HSE06 predicts that H(i) in AgTlTe (Pnma, orthorhombic) has a (+1/-1) defect level above the top of the valence band of 0.78 eV and a (+1/-1) defect level below the bottom of the conduction band of 0.31 eV.
r²SCAN with HSE06 band edges predicts that the vanadium self-interstitial in scheelite VLuO4 has a (+5/+4) defect level above the top of the valence band of 1.26 eV.
HSE06 predicts that Fe(Cu) in CuYBaTe3 (Cmcm, orthorhombic) has a (+1/0) defect level above the top of the valence band of 0.71 eV and a (+1/0) defect level below the bottom of the conduction band of 0.46 eV.
DD-RSH-CAM gives V(Li) in CaLi2GeO4 (I-42m, tetragonal) (remark: further charges may be stable) a (+1/0) defect level above the top of the valence band of 2.00 eV and a (+1/0) defect level below the bottom of the conduction band of 6.19 eV.
DD-RSH-CAM predicts that Cr on Cu's site in Cu3PSe4 (I-42m) (site 4d at 0 0.5 0.25) has a (+1/0) defect level above the top of the valence band of 0.90 eV and a (+1/0) defect level below the bottom of the conduction band of 0.15 eV.
HSE06 predicts that N on Si's site in orthorhombic Ca2Si (Pnma) has a (+1/0) defect level above the top of the valence band of 0.17 eV and a (+1/0) defect level below the bottom of the conduction band of 0.53 eV.
HSE06 predicts that Ni on Ta's site in amorphous Ta2O5 (mean over sites) (remark: this method failed its lab check; a learned potential made the glass) has a (-2/-3) defect level above the top of the valence band of 2.04 eV and a (-2/-3) defect level below the bottom of the conduction band of 2.85 eV.
HSE06 gives interstitial Si in Cu2SiTe3 (Cc) a (+2/+1) defect level above the top of the valence band of 0.04 eV, a (+2/+1) defect level below the bottom of the conduction band of 0.84 eV, a (+1/0) defect level above the top of the valence band of 0.27 eV, a (+1/0) defect level below the bottom of the conduction band of 0.60 eV, a (0/-1) defect level above the top of the valence band of 0.51 eV and a (0/-1) defect level below the bottom of the conduction band of 0.36 eV.
r²SCAN with HSE06 band edges gives a vanadium atom occupying a calcium lattice site in distorted antiperovskite Ca3AsN (multiplicity 4, Wyckoff letter c, fractional position 0.01, 0.25, 0.04) a (+3/+2) defect level above the top of the valence band of 0.14 eV.
r2SCAN predicts that the (V(Ga)–Be(Ga)) defect complex in zinc-blende GaSb (remark: Be_Ga–v_Ga can rearrange into a lower defect) has a (-2/-3) defect level above the top of the valence band of 0.30 eV.
HSE06 gives Cl(O) in anatase (TiO2) (remark: further charges may be stable) a (+1/0) defect level above the top of the valence band of 3.67 eV.
DD-RSH-CAM predicts that interstitial Ti in ZrTiO4 (P2/c) (remark: further charges may be stable) has a (+2/0) defect level above the top of the valence band of 4.91 eV and a (+2/0) defect level below the bottom of the conduction band of 0.72 eV.
HSE06 predicts that a vanadium atom occupying a tin lattice site in chalcopyrite SnCdAs2 has a (0/-1) defect level above the top of the valence band of 0.03 eV and a (0/-1) defect level below the bottom of the conduction band of 0.26 eV.
r²SCAN with HSE06 band edges predicts that N(O) in WBaO4-II (4e (0.22, 0.73, 0.55)) has a (+1/-1) defect level above the top of the valence band of 2.16 eV and a (+1/-1) defect level below the bottom of the conduction band of 2.97 eV.
DD-RSH-CAM gives Al(i) in AlN (Fm-3m, cubic) (remark: further charges may be stable) a (-1/-2) defect level above the top of the valence band of 6.15 eV, a (-1/-2) defect level below the bottom of the conduction band of 0.63 eV, a (-2/-3) defect level above the top of the valence band of 6.20 eV and a (-2/-3) defect level below the bottom of the conduction band of 0.57 eV.
HSE06 predicts that Pm on Cd's site in CdSiSb2 (I-42d) (remark: further charges may be stable; 4f levels left out) has a (+1/-1) defect level above the top of the valence band of 0.88 eV and a (+1/-1) defect level below the bottom of the conduction band of 0.06 eV.
HSE06 gives S(Sb) in YSbS3 (P2_1/m, monoclinic) a (+1/-1) defect level above the top of the valence band of 0.37 eV and a (+1/-1) defect level below the bottom of the conduction band of 1.02 eV.
r²SCAN with HSE06 band edges predicts that interstitial Al in chalcopyrite GaAlAs2 (I-42d) (remark: further charges may be stable) has a (+3/+1) defect level above the top of the valence band of 0.23 eV and a (+3/+1) defect level below the bottom of the conduction band of 1.85 eV.
HSE06 predicts that Ag(i) in amorphous Sn0.3333O0.6667 (averaged over sites) (remark: this method failed its lab check; a learned potential made the glass) has a (+3/+2) defect level above the top of the valence band of 1.29 eV, a (+3/+2) defect level below the bottom of the conduction band of 1.01 eV, a (+3/+1) defect level above the top of the valence band of 1.21 eV and a (+3/+1) defect level below the bottom of the conduction band of 1.10 eV.
PBE0 predicts that the (Si(Al)–Mg(Al)) defect complex in rhombohedral AlLaO3 (remark: a level of Mg_Al–Si_Al may be missing) has a (+2/+1) defect level above the top of the valence band of 0.49 eV and a (+1/0) defect level above the top of the valence band of 0.57 eV.
DD-RSH-CAM predicts that Se vacancy in In2GeSe (I-42d) has a (+2/0) defect level above the top of the valence band of 0.30 eV and a (+2/0) defect level below the bottom of the conduction band of 0.25 eV.
HSE06 gives V(Be) in SnBeAg2Se4 (I-4, tetragonal) (remark: further charges may be stable) a (0/-1) defect level above the top of the valence band of 0.38 eV, a (0/-1) defect level below the bottom of the conduction band of 1.05 eV, a (-1/-2) defect level above the top of the valence band of 0.63 eV and a (-1/-2) defect level below the bottom of the conduction band of 0.80 eV.
HSE06 predicts that Mo(In) in amorphous In0.1429Ga0.1429Zn0.1429O0.5714 (averaged over sites) (remark: this method failed its lab check; a learned potential made the glass; only 1 of 6 sites gave a value) has a (0/-1) defect level above the top of the valence band of 3.64 eV and a (0/-1) defect level below the bottom of the conduction band of -0.86 eV.
HSE06 predicts that F(S) in IrSbS (Pbca, orthorhombic) (remark: further charges may be stable) has a (+1/0) defect level above the top of the valence band of 1.26 eV, a (+1/0) defect level below the bottom of the conduction band of 0.82 eV, a (0/-1) defect level above the top of the valence band of 1.57 eV and a (0/-1) defect level below the bottom of the conduction band of 0.51 eV.